DFT results

[r²SCAN] NbW2CN2 (Cm, No. 8): enthalpy of formation = -0.63 eV per atom